{"compound": "transition state of the gas-phase oxygen transfer NbHCp2 + N2O → NbH(O)Cp2 + N2", "system": "triplet pathway", "method": "ωB97X-D3(BJ)", "absolute frequency of the imaginary mode [cm-1]": 593, "sum of Hirshfeld atomic charges Σq over the fragment from reactant 1 [e]": 0.38, "net spin population (α − β) on the first reactant moiety": 0.99}
{"compound": "proton-transfer transition state of the gas-phase ligand exchange AlH(CH₃)₂ + HN(CH₃)₂ → Al(N(CH₃)₂)(CH₃)₂ + H₂", "system": "singlet reaction channel", "method": "ωB97X-D3(BJ)", "absolute frequency of the imaginary mode [cm-1]": 1222, "Al–H distance for the extra bond between the two reactants [Å]": 1.80, "MBO(Al–H) for the additional bond between reactants 1 and 2": 0.24, "sum of Hirshfeld atomic charges Σq over the fragment from reactant 1 [e]": 0.00}
{"compound": "saddle point for the gas-phase GeH(CH₃)₃ + Al(CH₃)₃ → Ge(CH₃)₄ + AlH(CH₃)₂ ligand-exchange reaction", "system": "singlet reaction channel", "method": "ωB97X-D3(BJ)", "absolute frequency of the imaginary mode [cm-1]": 258, "Ge–Al distance for the extra bond between the two reactants [Å]": 2.75, "MBO(Ge–Al) for the additional bond between reactants 1 and 2": 0.25, "sum of Hirshfeld atomic charges Σq over the fragment from reactant 1 [e]": 0.12}
{"compound": "transition state of the gas-phase reaction Mo(cyclo[CH2CHCHCHCHCHCH])(CO)2 + Si(NH2)(OSiH3)3 → MoH(NHSi(OSiH3)3)(cyclo[CH2CHCHCHCHCHCH])(CO)2", "system": "singlet path; second reactant: a molecular model of an amino group on oxide; surface modeled: silicon oxynitride", "method": "ωB97X-D3(BJ)", "absolute frequency of the imaginary mode [cm-1]": 982, "C–H distance for the extra bond between the two reactants [Å]": 1.61, "MBO(C–H) for the additional bond between reactants 1 and 2": 0.23, "sum of Hirshfeld atomic charges Σq over the fragment from reactant 1 [e]": 0.26}